First-principles data

Within r2SCAN ΔSCF, Be on Ga's site next to interstitial Li in β-Ga2O3 [C2/m] (charge 0, on the Ga site with 4 O at 1.84 to 1.87 Å, atom: Be with 3 O at 1.55 to 1.59 Å and 1 Li at 2.27 Å, part of the defect) (remark: such values missed their lab check, which had only other elements) is found to have a Be 1s binding energy minus that of beryllium substituting for gallium in charge state -1 of 0.49 eV.

Within PBEsol on HSE06 geometries, the Y–vacancy complex (Y(Hf)–Va(O)) in o-HfO2 [No. 29] (charge +2, spin 1/2, on the O site with 3 Hf at a mean 2.10 Å, about C1 symmetry, nucleus: Hf with 7 O at 2.05 to 2.21 Å, 2.13 Å from the atom with the most spin) (remark: the electron may be partly the host's own) is found to have a N↑ − N↓ in the atom's Voronoi cell of -0.012 electrons.